First-principles data

Task: estimate the PBEsol result for monoclinic RhCrV2Ta2 in Pm, monoclinic.
Answer: calculated E_gap 0.00 eV

Task: estimate the HSEsol result for the monoclinic Ga2Zn7Sc3 (100) surface in C2/m, monoclinic (12.7 Å film).
Answer: calculated E_gap 0.00 eV